Simulation summary

According to r2SCAN meta-GGA, monoclinic In3Sc6Cd2Mg in C2/m has a density of 5.384 g/cm³, a mean distance to the nearest neighbour of 3.031 Å, a lattice constant a of 10.00 Å, a lattice constant b of 7.094 Å, a lattice constant c of 7.884 Å and a β of the conventional cell of 107.8 °.

According to revPBE0, trigonal Sn3Ti2S7Se3 in P3m1 has a computed smallest direct gap of 1.655 eV.